bare Mo(110) versus α-cristobalite SiO2(101) with 4.9 NH2 per nm², initial uptake of MoCl5 after the inhibitor aniline (100 Pa; a full layer wherever it stays), precursor partial pressure 10 Pa by transition-state theory on r2SCAN+rVV10 (no better than guessing on published processes) (remark: this method missed its lab check on sticking probabilities; first steps on ideal surfaces, not a film's selectivity; the slab has a lower form; this approach missed its lab check on selectivity) => log10 of the uptake rate on Mo(110) over that on aminated cristobalite (250 °C) 0.0